Relaxed structures from a DFT study of a free-standing 0.66 nm thick (101) film of Ru2Al3 (I4/mmm); 11 atomic layers, both faces Al-terminated and cut 0.58 Å above the next Al layer

They can include metastable forms, forms that only their symmetry keeps from distorting, and reference structures, such as a clean host or a free molecule. Many lattices were held, and may come from another functional.

A film (7 Al and 4 Ru atoms), relaxed in PBEsol:
11
Lattice="3.076 0 0 1.538 7.303 0 0 0 21" pbc="T T F"
Al 3.076 1.14 7.775
Al 3.076 4.252 8.101
Ru 3.076 6.778 8.75
Ru 1.538 2.569 9.159
Al 1.538 5.272 9.99
Al 3.076 0.648 10.5
Al 3.076 3.327 11.01
Ru 3.076 6.029 11.841
Ru 1.538 1.82 12.25
Al 1.538 4.347 12.899
Al 3.076 0.156 13.225

A film (7 Al and 4 Ru atoms), relaxed in r2SCAN:
11
Lattice="3.076 0 0 1.538 7.303 0 0 0 21" pbc="T T F"
Al 3.076 1.146 7.78
Al 3.076 4.242 8.118
Ru 3.076 6.775 8.74
Ru 1.538 2.564 9.167
Al 1.538 5.272 9.986
Al 3.076 0.648 10.5
Al 3.076 3.327 11.014
Ru 3.076 6.034 11.833
Ru 1.538 1.824 12.26
Al 1.538 4.357 12.882
Al 3.076 0.149 13.22
